Simulation summary

Task: estimate the RPBE result for NH adsorbed on bare Co(0001) (coverage 1.19 per nm², intact).
Answer: shortest bond length between an N atom of the adsorbate and an Co atom of the surface 1.88 Å